{"formula": "amorphous InGaZnO4", "case": "Ga atom (bonded to 4 O; to 5 O without the defect; 2.39 Å from the defect) at an O vacancy (charge +2; the missing O was bonded to 2 Ga and 1 Zn; nearest metals Ga at 2.3 Å, Zn at 2.4 Å, Ga at 2.4 Å, Ga at 3.1 Å and In at 3.5 Å)", "xc": "r²SCAN", "remark": "not checked against measurements; a learned potential made the glass; without the cell's charged background, about 0.2 eV higher per unit of positive charge; with the core hole its sign may differ", "initial-state contribution to the Ga 1s binding energy shift from the average over Ga atoms in the defect-free film [eV]": 0.50, "Ga 1s BE shift (initial state only, same atom, defective minus pristine) [eV]": 0.35}
{"formula": "cyclo[CH(CH(CH3)2)CH2CH2CH(CH3)CH2CH2] adsorbed on Ru(0001)", "xc": "detailed balance with unit sticking on rev-vdW-DF2", "remark": "this method missed its lab check on binding energies", "log10 of the rate constant for desorption in s⁻¹ at 200 °C": 5.0, "log10 of the rate constant for desorption in s⁻¹ at 300 °C": 7.1, "log10 of the rate constant for desorption in s⁻¹ at 400 °C": 8.6}